zircon-type YAsO4 (space group I41/amd), N on O's site / HSE06 / transition level above valence band (+1/0) 1.41 eV / transition level below conduction band (+1/0) 4.70 eV / transition level above valence band (0/-1) 2.99 eV / transition level below conduction band (0/-1) 3.13 eV
Bi3InO6 (space group R-3), F on O's site, site 18f at 0.06 0.2 0.39 / HSE06 / transition level above valence band (+1/-1) 2.71 eV / transition level below conduction band (+1/-1) 0.67 eV
(111)-oriented orthorhombic LaY₇O₁₂ surface (space group I2₁2₁2₁, No. 24), terminated by 2 O over 4 O, 2 O and 4 O, from the bulk band edges / HSE06 / ionization potential 6.59 eV
monoclinic Ba₂Sc₂(B₂O₅)(BO₃)₂ (space group C2/c, No. 15), B–Sc exchange defect, charge: 0 / r²SCAN (remark: ends as another defect, in which an exchanged atom lies far from the site that it was given) / energy to exchange two nearby atoms 2.86 eV